First-principles data

* BaAg2Si2 (space group I4/mmm, No. 139), +2% equibiaxial strain in (110): HSE06 (remark: without LO-TO splitting) top optical phonon 356 cm⁻¹
* KAgC2 (space group P4/mmm, No. 123): HISS lowest optical phonon at the zone centre (negative if imaginary) 69.18 cm⁻¹
* BaMgPd2Cd2 (space group P-3m1, No. 164): r2SCAN density of states within about 0.2 eV of the Fermi level 0.424 states/eV per atom
* Sr2ZnO2I2 (space group C2/m, No. 12): PBEsol (remark: without LO-TO splitting) top optical phonon 647 cm⁻¹
* TlSe-type KInS2 (space group I4/mcm): PBEsol hole mass (harmonic mean over directions) 0.976 m_e, shear modulus (Hill average) 15.49 GPa, Young's modulus (Hill average) 38.89 GPa, elastic constant C11 48.23 GPa, elastic constant C12 10.82 GPa
* RbCdP (space group P63/mmc), on the lattice of KCdP: PBEsol lowest optical phonon at the zone centre (negative if imaginary) 56.66 cm⁻¹
* BaPdZn2Sn (space group Imm2, No. 44), pressurized to 2 GPa: HSE06 theoretical band gap 0.00 eV
* NaH2N (space group P-421m, No. 113), biaxially strained by -1.5% in the (001) plane, cell otherwise fixed: LDA energy relative to the unstrained cell 1.439 meV/atom, mean in-plane stress, positive in tension -1.423 GPa
* CuGaSTe (space group I212121, No. 24): HSE06 theoretical smallest direct gap 1.336 eV
* Cs2CaMgF6 (space group Fm-3m, No. 225): LDA mean electron mass 0.42 electron masses
* Mg2Ga2Se5 (space group P-3m1, No. 164): TASK mean electron mass 0.20 electron masses
* Mg2C3 (space group C2/m), +3% biaxial strain in the (100) plane: PBEsol lowest optical phonon at the zone centre (negative if imaginary) 203.1 cm⁻¹
* CuAgZnGeS4 (space group I-4, No. 82): PET-MAD-S 1.6 (machine-learned potential) volume 20.0 Å³ per atom
* RbSe (space group P-6m2, No. 187): PBEsol+D3(BJ) volume 34.3 Å³ per atom
* γ-molybdenum monocarbide, +2% equibiaxial strain in (10-10): PET-OMAD-S (machine-learned potential) (remark: without LO-TO splitting) top optical phonon 555 cm⁻¹
* Pd9Mg2Zn (space group P-3m1, No. 164): PET-MAD-S 1.6 (machine-learned potential) bulk modulus 132 GPa
* TiRuNiAl (space group F-43m), on the lattice of TiRuRhAl: r2SCAN net moment 0.21 μB per atom
* YLaCu (space group Cmcm, No. 63): PBEsol lowest optical phonon at the zone centre (negative if imaginary) 56.10 cm⁻¹
* Sr2CaO3 (space group P-3m1, No. 164), +0.5% equibiaxial strain in (0001): HSE06 theoretical band gap 4.82 eV
* SrCaS2 (space group R-3m): PBEsol (remark: without LO-TO splitting) top optical phonon 255 cm⁻¹
* Cu4P (space group I4/m, No. 87), using the Cu4As cell parameters: MACE-MPA-0 (machine-learned potential) lowest optical phonon at the zone centre (negative if imaginary) 45.69 cm⁻¹
* CdMgZn2Te4 (space group I-4): r2SCAN hole mass (harmonic mean over directions) 0.278 m_e
* Mo2TiTe6 (space group R-3, No. 148), using the Hf2TiTe6 cell parameters: r²SCAN+rVV10 lowest optical phonon at the zone centre (negative if imaginary) -52.07 cm⁻¹
* Sr2NiCuSb2 (space group P-6m2, No. 187), +1.2% equibiaxial strain in (0001): r2SCAN lowest optical phonon at the zone centre (negative if imaginary) 61.99 cm⁻¹